{"compound": "Al substituting for Ga, with F added, near the a-Al2O3/a-InGaZnO4 interface", "system": "a-InGaZnO4 side of interface 1, d = 2.2 Å", "method": "r²SCAN", "remark": "one site in one model; includes a wider rearrangement of the stack; not checked against measurements", "binding energy (positive if bound) relative to interstitial F 6.3 Å into the amorphous InGaZnO4 (Fermi level at the VBM of amorphous InGaZnO4) [eV]": -1.20}
{"compound": "Te-doped monoclinic HfO2 (P21/c) with 3.12% of cation sites substituted", "system": "zero stress, one Hf31TeO64 special quasirandom structure (SQS)", "method": "r²SCAN+rVV10", "density [g/cm³]": 10.061, "effective polar phonon frequency [cm-1]": 341}
{"compound": "bare Mo(110)", "system": "C atom (in C11H13Hf; bonded to 2 C and Hf, and to 2 Mo of the surface) of reacted HfCp2Me2 (split into C11H13Hf (on Mo) and CH3 (on Mo)), coverage 0.89 per nm²", "method": "RPBE ΔSCF on r²SCAN+rVV10 geometries", "remark": "not checked against measurements; other products may be lower", "core-level C 1s binding-energy shift (relative to C bonded to H, 2 C and Hf in gaseous HfCp2Me2, after adding the adsorbate-free surface's work function) [eV]": -1.36}
{"compound": "niobium metal", "space_group": "Im-3m", "system": "substitutional Ga (Ga_Nb)", "method": "LAK + defect scattering theory", "residual resistivity in the dilute limit [μΩ cm per at.%]": 5.20}
{"compound": "an O vacancy holding one H in amorphous In2O3", "system": "mean over sites, Fermi level at the conduction band minimum, against ½O2 and ½H2", "method": "HSE06 (relaxed in HSE06)", "remark": "a learned potential made the glass; not checked against measurements; only 7 of 21 sites gave a value; some of its traps are shallow in r2SCAN, and may ionise in a larger cell", "formation energy (charge -1) [eV]": 4.64}
{"compound": "the aqueous cleavage of the Ge-Si bond of GeH2-Si on an edge of a ten-atom cage cut from silicon and capped with H, as on a (100) face, with Si elsewhere (a cluster model of SiGe) by HF", "system": "3 further explicit waters, etchant at 1 mol/L, direct path with no adduct", "method": "ωB97M-V/C-PCM//B3LYP-D4", "remark": "this method missed its lab check", "Gibbs energy of the reactant complex relative to the separated reactants (25 °C) [kJ/mol]": 38.9, "Gibbs energy of the transition state relative to the separated reactants (Ge-F forms, Ge-Si breaks and 4 H transfers, 25 °C) [kJ/mol]": 189.1, "Gibbs energy of the product complex relative to the separated reactants (25 °C) [kJ/mol]": 55.1}
{"compound": "theta-aluminium oxide", "system": "F dopant on an O site (F_O), ground-state configuration in each charge state", "method": "HSE06", "remark": "not checked against measurements", "relaxation volume (charge -1, Fermi level at the valence band top) [Å³]": 6.6, "relaxation volume (charge -1, Fermi level at the conduction band bottom) [Å³]": -0.7, "slope of the formation energy with tensile biaxial strain in the (001) plane (charge -1, Fermi level at the valence band top) [meV/%]": -226, "slope of the formation energy with tensile strain under uniaxial stress along [100] (charge -1, Fermi level at the valence band top) [meV/%]": -25}
{"compound": "gas-phase reaction B(OtBu)3 → B(OtBu)2 + OtBu", "method": "a collision-limit estimate on r²SCAN-D4//PBE0-D3(BJ)", "remark": "not checked against measurements", "log10 of an upper bound on the high-pressure rate constant in s⁻¹ (200 °C)": -35.8, "log10 of an upper bound on the high-pressure rate constant in s⁻¹ (300 °C)": -25.8, "log10 of an upper bound on the high-pressure rate constant in s⁻¹ (400 °C)": -18.8}